First-principles data

When a Co interstitial defect in ordered Hg0.75Zn0.25Se (I-42m, No. 121) is calculated with r2SCAN+rVV10, the binding energy (BE) of one additional Co atom is -1.74 eV, the ΔV on adding one Co atom is 15.0 Å3 and the M_tot(host cell + one Co atom) − M_tot(host cell) is 1.96 Bohr magnetons.
When Sr8Al11SbO24Se2 (100) (P-4, No. 81) is calculated with r²SCAN (remark: perhaps lowered by a distortion), the surface energy per unit area is 1.0 J/m².
When TiVC2 (R-3m) is calculated with PBEsol, the ρ_calc is 5.51 g/cm³, the formation energy ΔEcp relative to the most competing phases is 20 meV per atom and the DOS at EF is 0.39 per eV per atom.
We ran r²SCAN on the (310) surface of Nb3In (Pm-3n) and found that its surface energy per unit area is 2.0 J/m².
When Li5Ga4 (P-3m1, No. 164) is calculated with r2SCAN+rVV10, the bulk modulus B is 47 GPa.
We ran r²SCAN on Hf4AlAs (I422) and found that its bulk modulus B is 135 GPa.
We ran r²SCAN on BaFe2As2 (I4/mmm, No. 139) and found that its net magnetization is 0.0 μB per atom.
When YMgIr (Pnma, No. 62) is calculated with HSE06, the calculated band gap is 0.0 eV.
We ran r²SCAN on VGe2 (P6_222, No. 180) and found that its maximum local magnetic moment is 0.43 Bohr magnetons, its μ_0M_s is 0.11 T, its modulus of the electron spin polarization P(EF) is 34 % and its lowest energy among non-FM spin configurations, referenced to FM is 7 meV per magnetic atom.
We ran r2SCAN+rVV10 on Hf3Se4 (P63/m) and found that its crystal elongation from the Wulff construction is 1.13, its flatness of the Wulff polyhedron is 1, its Wulff area fraction of the main facet family is 49 %, its Wulff-shape surface energy Σγ_hkl A_hkl/ΣA_hkl is 0.91 J/m², its formation energy E_f of 5 nm NPs is -1.215 eV per atom and its sphericity of the equilibrium crystal shape is 0.96.
We ran r²SCAN on CsTi4S8 (R-3m, No. 166) (remark: the magnetic order is undecided) and found that its maximum local magnetic moment is 0.13 Bohr magnetons, its μ_0M_s is 0.02 T and its modulus of the electron spin polarization P(EF) is 13 %.
We ran DD-r2SCANH with spin-orbit coupling on 2H-CuAlO2 (P63/mmc) and found that its lowest direct band-to-band transition energy minus band gap in DD-r2SCANH is 0.40 eV.